formula & system & functional & remark & ΔE$_{rxn}$ for the ligand-uptake step [eV] \\
\hline
5-fold site of α-AlF$_{3}$(01-12) & reaction Al* + TMEDA(g) → Al(TMEDA)* (TMEDA = tetramethylethylenediamine) at a top Al atom (originally bonded to 5 F), 1.92 nm² supercell & ωB97M-V//r²SCAN+rVV10 & not checked against measurements & -2.87 \\
HfF$_{4}$(100) with a single HfF$_{4}$ unit added & reaction HfCl* + F* + HCl(g) → HfCl2* + HF(g) at the added Hf atom (originally bonded to 6 F), 1.52 nm² supercell & ωB97M-V//r²SCAN+rVV10 & not checked against measurements & 0.23 \\
amorphous HfO$_{2}$ (6.7 F nm⁻²) & reaction Hf* + TMEDA(g) → Hf(TMEDA)* (TMEDA = tetramethylethylenediamine) at a top Hf atom (originally bonded to 5 F and 1 O), 1.19 nm² supercell & RPBE//r²SCAN+rVV10 & not checked against measurements; a state may be metastable; one patch of a glass that a learned potential made; the surface is metastable, as it has a lower form & -0.15 \\
fivefold site of ScF$_{3}$(100) & reaction ScBr2* + F* + HBr(g) → ScBr3* + HF(g) at a top Sc atom (originally bonded to 5 F), 1.62 nm² supercell & r²SCAN+rVV10 & not checked against measurements; a state may be metastable & 0.58 \\
CaF$_{2}$(111) facet & reaction CaCl* + F* + SiCl4(g) → CaCl2* + SiFCl3(g) at a top Ca atom (originally bonded to 7 F), 1.52 nm² supercell & ωB97M-V//r²SCAN+rVV10 & not checked against measurements & -0.64 \\
fluorinated β-Ga$_{2}$O$_{3}$(010) with 11.6×10¹⁴ F/cm² & reaction Ga* + N2H4(g) → Ga(N2H4)* at a top Ga atom (originally bonded to 3 F and 2 O), 1.37 nm² supercell & RPBE//r²SCAN+rVV10 & not checked against measurements; the surface is metastable, as it has a lower form & -1.38 \\
fluorinated (-111) surface of monoclinic ZrO$_{2}$ with 18.0 F atoms per nm² & reaction ZrI3* + F* + HI(g) → ZrI4* + HF(g) at a top Zr atom (originally bonded to already come out onto the surface, 6.4 Å from its site, and has 6 F), reconstructed surface, 1.33 nm² cell & ωB97M-V//r²SCAN+rVV10 & not checked against measurements; a state may be metastable; includes a rearrangement of the surface; the surface has many rebuilt forms, and lower ones may exist; the surface is metastable, as it has a lower form & 0.48 \\
β-ZrF$_{4}$(100) carrying one extra ZrF$_{4}$ formula unit & reaction Zr* + PMe3(g) → Zr(PMe3)* at the added Zr atom (originally bonded to 6 F), 1.54 nm² supercell & RPBE//r²SCAN+rVV10 & not checked against measurements; a state may be metastable & -0.60 \\
fluorinated wurtzite ZnO(10-10), with 11.9 F per nm² & reaction Zn* + F* + Hacnac(g) → Zn(acnac)* + HF(g) (acnac = 4-iminopent-2-en-2-olate) at a top Zn atom (originally bonded to 4 F and 1 O), 1.34 nm² cell & RPBE//r²SCAN+rVV10 & not checked against measurements; the surface is metastable, as it has a lower form & 0.94 \\
fluorinated (111) surface of cubic bixbyite In$_{2}$O$_{3}$, 3.4 F atoms/nm² & reaction In(CH3)* + F* + CH4(g) → In(CH3)2* + HF(g) at a top In atom (originally bonded to 3 O and 3 F), 1.78 nm² supercell & r²SCAN+rVV10 & not checked against measurements; a state may be metastable & 3.39 \\
fluorinated α-Al$_{2}$O$_{3}$(0001), θ(F) = 15.3 nm⁻² & reaction AlBr2* + F* + SiBr4(g) → AlBr3* + SiFBr3(g) at a top Al atom (originally bonded to 3 O and 3 F), 1.37 nm² supercell & RPBE//r²SCAN+rVV10 & not checked against measurements; a state may be metastable & -0.76 \\
amorphous-phase AlOF & reaction Al(OCH3)* + F* + Si(CH3)3(OCH3)(g) → Al(OCH3)2* + SiF(CH3)3(g) at a top Al atom (originally bonded to 4 F and 2 O), reconstructed surface, 1.39 nm² cell & r²SCAN+rVV10 & not checked against measurements; one site of one small amorphous model & -0.38 \\
amorphous HfF4 & reaction Hf* + F* + SiBr4(g) → HfBr* + SiFBr3(g) at a top Hf atom (originally bonded to 6 F), 1.39 nm² cell & rev-vdW-DF2//r²SCAN+rVV10 & not checked against measurements; one site of one small amorphous model & -0.26 \\
GaF3(01-12) at its fivefold site & reaction Ga* + F* + SiCl4(g) → GaCl* + SiFCl3(g) at a top Ga atom (originally bonded to 5 F), 2.01 nm² cell & ωB97M-V//r²SCAN+rVV10 & not checked against measurements; a state may be metastable & -0.60 \\
fluorinated anatase TiO2(101), with 10.3 F per nm² & reaction Ti(CH3)2* + F* + CH4(g) → Ti(CH3)3* + HF(g) at a top Ti atom (originally bonded to 4 O and 2 F), 1.16 nm² cell & RPBE//r²SCAN+rVV10 & not checked against measurements; a state may be metastable & 3.78 \\